DFT results

vdW-DF3-opt1 run on Se3SnSr2 in No. 164 finished: CBM effective mass = 0.24 m_0
DFT-LDA run on Ba2Cd2Cu2S5 in No. 12 finished: CBM effective mass = 0.21 m_0
LMBJ run on CdGa4O8Zn in No. 216 finished: CBM effective mass = 0.35 m_0
GGA-PBEsol run on O6PbSc2Sn in No. 146 finished: CBM effective mass = 0.75 m_0